[HSE06+D3] YHTeSe (space group Pm): calculated band gap = 1.67 eV